First-principles data

Within PET-OMat-S (machine-learned potential), MnPdCo2 (P4mm, no. 99) is found to have an E_form of 0.02 eV atom⁻¹.